Computed values

r²SCAN gives an O atom (bonded to 1 Ga and 2 Zn; 3.52 Å from the defect) at interstitial H (charge -1; as H on metal; nearest metals Zn at 1.6 Å, Ga at 1.8 Å, Ga at 2.9 Å, Zn at 3.1 Å and Zn at 3.2 Å) in amorphous GaZnO_x (Ga/Zn = 2/1) (remark: not checked against measurements; a learned potential made the glass; usually not the lowest form at this charge; without the cell's charged background, about 0.2 eV higher per unit of positive charge; with the core hole its sign may differ) an initial-state O 1s binding-energy shift (relative to its element's mean in the defect-free film) of -1.06 eV and an initial-state O 1s binding-energy shift (relative to the same atom without the defect) of 0.04 eV.
PBEsol predicts that the band of the antisymmetric Si-N stretch of N bonded to two C and Si (mixed with the symmetric N-C stretch of CH3 bonded to N; one mode per cell) at the reacting site after the step N-H* + SiMe2(NMe2)2 → N-SiMe(NMe2)2* + CH4 on β-Si3N4(0001) with 6.0 NH2/nm² and 6.0 NH/nm² (1.5 nm² cell) (remark: not checked against measurements; the product may have lower forms) has an infrared intensity (per cell, field normal to the surface) of 0.1 km/mol.